Computed values

C5 Mo1 Re1 W3 (space group Pm, No. 6) by DFT (r2SCAN) => compression modulus 405 GPa
Li2 Mg6 O7 (space group Fm-3m, No. 225), temperature: 300 by Boltzmann equation in PET-MAD, on a structure that the potential relaxed and DFT didn't => average lattice thermal conductivity at 300 K from the Boltzmann transport equation with a machine-learned potential 8.86 W m⁻¹ K⁻¹, κ$_{ph}$ at 300 K along the most thermally conductive direction, from the BTE using a machine learning potential (MLP) 8.86 W m⁻¹ K⁻¹, lowest directional lattice thermal conductivity at 300 K from the Boltzmann transport equation with a machine-learning interatomic potential 8.86 W m⁻¹ K⁻¹, κ$_L$,max/κ$_L$,min at 300 K (MLIP, BTE) 1.00, Tr(κ$_L$)/3 of the isotope-pure crystal at 300 K from the phonon Boltzmann equation with an ML interatomic potential 9.01 W m⁻¹ K⁻¹, mean relative phonon linewidth at 300 K (BTE, machine-learning potential) 2.82 %
Be2 Ni3 Zn1 (space group P-3m1, No. 164) by DFT (r2SCAN) => volume per atom 9.8 Å³/atom
Ge2 N10 Sc3 Ti4 (space group R-3m, No. 166) by DFT (r2SCAN) => mass per unit volume 4.98 g/cm³, E$_{hull}$ (compound itself excluded from the hull) 33 meV per atom, atomisation energy per atom 6.08 eV per atom, total density of states (TDOS) at E$_F$ 0.24 per eV per atom
zinc silicate phase II, (110) slab by DFT (r2SCAN) => ionization potential (IP) 7.92 eV
Ga1 O12 Sc3 Zr3 (space group R3, No. 146), (10-10) slab by DFT (r2SCAN) => surface energy per unit area 1.35 J/m²
Ca1 N3 Ta1 Zn1 (space group Cc, No. 9) by r2SCAN, on the structure from HSE06, of the electrons alone, at long wavelengths => refractive index n (r2SCAN) 2.363, Δn (r2SCAN) 0.081
LaAlB2O6 (space group R-3), temperature: 300 by Boltzmann equation in PET-MAD, on a structure that the potential relaxed and DFT didn't => average lattice thermal conductivity at 300 K from the Boltzmann transport equation with a machine-learned potential 2.86 W m⁻¹ K⁻¹, κ$_{ph}$ at 300 K along the most thermally conductive direction, from the BTE using a machine learning potential (MLP) 3.27 W m⁻¹ K⁻¹, lowest directional lattice thermal conductivity at 300 K from the Boltzmann transport equation with a machine-learning interatomic potential 2.05 W m⁻¹ K⁻¹, κ$_L$,max/κ$_L$,min at 300 K (MLIP, BTE) 1.60, Tr(κ$_L$)/3 of the isotope-pure crystal at 300 K from the phonon Boltzmann equation with an ML interatomic potential 2.90 W m⁻¹ K⁻¹, mean relative phonon linewidth at 300 K (BTE, machine-learning potential) 4.40 %
Ag2 Cu1 Sb1 Te4 (space group I-42m, No. 121), (001) slab by r2SCAN+rVV10 (remark: perhaps lowered by a distortion) => surface energy per unit area 0.32 J/m²
Ga1 Mn1 S4 Sc1 (space group Pnma, No. 62), gap: HSE06, wavelength: 589, thickness: 500 by an independent-particle absorption spectrum (r2SCAN, shifted to HSE06's gap) => calculated absorption onset relative to the band gap 0.29 eV, refractive index n (λ = 589 nm) 2.64, refractive-index anisotropy at 589 nm 0.120
GaGe3PS6 (space group R3m) by HSEsol => volume per atom 24.6 Å³/atom
Fe1 H3 Mg1 (space group Pm-3m, No. 221), (110) slab by DFT (r2SCAN) => surface energy per unit area 1.12 J/m²
Cu1 Mo2 Nb1 Se6 (space group Cmc2$_1$, No. 36) by hybrid DFT (HSE06) => net spin moment 0.00 μB/atom
Ca2 O7 Ru2 (space group P2$_1$, No. 4) by derived from displacements and Berry phases for the dielectric response (r2SCAN) => mean polar phonon frequency 186 1/cm
PbSn (space group Immm) by r2SCAN+rVV10 => compression modulus 50 GPa
BeCo2O4 (space group Fd-3m), temperature: 300 by hybrid DFT (HSE06) => lattice contribution to the thermal conductivity at 300 K, maximum over all directions (Boltzmann transport, HSE06) 75.90 W m⁻¹ K⁻¹, mean lattice contribution to the thermal conductivity at 300 K with all elements monoisotopic (Boltzmann equation, HSE06) 76.03 W m⁻¹ K⁻¹, four-phonon scattering fraction for heat-carrying phonons at 300 K (BTE, HSE06) 1.9 %, thermal-conductivity-weighted median phonon mean free path at 300 K from HSE06 BTE calculations 109.9 nm, lattice thermal conductivity along the a axis at 300 K from the Boltzmann transport equation with HSE06 75.90 W m⁻¹ K⁻¹, bb component of the lattice thermal conductivity tensor at 300 K (BTE with HSE06 force constants) 75.90 W m⁻¹ K⁻¹
MgCu2Si2 (space group I4/mmm), (101) surface by DFT-PBEsol => surface energy per unit area 1.12 J/m²
B2 K1 Nb1 O6 (space group R-3, No. 148) by HSE06, on the structure from r2SCAN => ε$_∞$ (HSE06) 3.23
Se1 Te4 Zn5 (space group P3m1, No. 156) by G0W0 with spin-orbit coupling => calculated band gap E$_g$ 1.50 eV
Hf1 Te2 V1 Zr1 (space group I4mm, No. 107) by r2SCAN+D4 => formation energy per atom -0.66 eV per atom
LaCuO3 (space group Cmme) by r2SCAN+U => calculated minimum direct band gap 0.93 eV
As1 Br2 N4 Zr4 (space group R-3m, No. 166), (0001) slab by r2SCAN+rVV10 => surface energy per unit area 0.14 J/m²
Co1 Sb1 Ta6 (space group Pm-3, No. 200) by DFT (r2SCAN) => formation energy per atom -0.01 eV per atom
C6 Na1 (space group P6/mmm, No. 191) by r2SCAN+rVV10, quasi-harmonic to first order => r²SCAN orientation-averaged coefficient of linear thermal expansion at 300 K 18.9 ×10⁻⁶ K⁻¹, mode-averaged Grüneisen parameter at 300 K calculated with the r²SCAN functional 1.29, constant-volume thermal pressure coefficient at 300 K from the r2SCAN functional 2.42 MPa/K
B10 Be2 Ti5 V1 (space group Amm2, No. 38) by DFT (r2SCAN) => volume per atom 8.7 Å³/atom
Al5 Ga1 (space group P6$_3$/mmc, No. 194) by DFT (r2SCAN) => modulus of rigidity (G) 26 GPa, elastic modulus 72 GPa
Ge3 Li1 N4 (space group Imm2, No. 44) by r2SCAN+rVV10 => compression modulus 120 GPa
Al6 Ca2 Cu3 Zn8 (space group P-1, No. 2), (010) slab by DFT (r2SCAN) => WF 3.91 eV
Cs2CaH4 (space group I4/mmm) by Meep, on r2SCAN with the gap of HSE06 => ER of the wire-grid polarizer (WGP) at 193 nm 15.8 dB, wire-grid transmittance T at λ = 193 nm 36 %
Al3 Ge1 Mg1 N5 (space group P2$_1$, No. 4) by DFT (r2SCAN) => r2SCAN-calculated ε$_{inf}$ 4.37
Sr1 Te2 Zr1 (space group P6$_3$/mmc, No. 194) by hybrid DFT (HSE06) => calculated band gap E$_g$ 0.00 eV
Ca1 La2 S2 Si2 (space group R-3m, No. 166), (10-17) slab by DFT (r2SCAN) => surface energy per unit area 0.66 J/m²